Simulation summary

hybrid DFT (HSE06) run on (001) NaBr·2H2O surface in P2_1/c, H termination above H, O, H (out of BrHO), H, BrO (out of BrHO) and Na, from the bulk band edges finished: electron affinity = 1.9 eV
r²SCAN with HSE06 band edges run on Al8SbAs7 in F-43m, As antisite on the Al site, 16e site (0.13, 0.13, 0.13) finished: emission width at 300 K (hole capture at charge 0) = 0.22 eV
r²SCAN+rVV10 with HSE06 band edges run on Cu2MgGeTe4 in I-42m, Sb replacing Ge finished: transition level above valence band (+1/0) = 0.48 eV, transition level below conduction band (+1/0) = 0.40 eV
r²SCAN with HSE06 band edges run on geikielite (magnesium titanium trioxide), F replacing O, in the growth limit that most favours this defect (remark: further charges may be stable) finished: formation energy with Fermi level in mid gap = -1.04 eV